Calculated properties

compound	case	functional	remark	thermochemical threshold Eth(0 K) [eV]
the gas-phase ion-pair formation e⁻ + Mg(OH)(Me-amd) → Mg(OH)⁺ + Me-amd⁻ + e⁻	Me-amd: N,N'-dimethylacetamidinato	CCSD(T)//ωB97X-D3(BJ)	not checked against measurements	10.05
the gas-phase dissociative ionization e⁻ + La(NMe2)2(OH) → La(NMe2)(OH) + NMe2⁺ (rearranged) + 2 e⁻	-	r²SCAN-D4//ωB97X-D3(BJ)	not checked against measurements	9.08
gas-phase dissociative ionization e⁻ + IrCp(CO) → Ir(CO) + Cp⁺ + 2 e⁻	-	CCSD(T)//ωB97X-D3(BJ)	not checked against measurements; a ground state's spin is unsure	11.58
the gas-phase ion-pair formation e⁻ + Si(CH2tBu)Cl3 → SiCl3⁻ + CH2tBu⁺ (rearranged) + e⁻	-	CCSD(T)//ωB97X-D3(BJ)	not checked against measurements	7.59
gas-phase dissociative ionization e⁻ + Zr(NHMe)(NMe2)3 → Zr(NHMe)(NMe2)2 + NMe2⁺ (rearranged) + 2 e⁻	-	B2GP-PLYP-D3(BJ)//ωB97X-D3(BJ)	not checked against measurements	9.57
gas-phase dissociative ionization e⁻ + SbMe2(SMe) → SbMe2 + SMe⁺ (rearranged) + 2 e⁻	-	B2GP-PLYP-D3(BJ)//ωB97X-D3(BJ)	not checked against measurements	10.44
gas-phase DEA channel YCl3(thf) + e⁻ → Cl⁻ + YCl2(thf)	thf: tetrahydrofuran	ωB97M-V//ωB97X-D3(BJ)	not checked against measurements	2.14
gas-phase electron-impact dissociative ionization e + ZrCl4(C2H4) → ZrCl3(C2H4)⁺ + Cl + 2e	-	CCSD(T)//ωB97X-D3(BJ)	not checked against measurements	11.21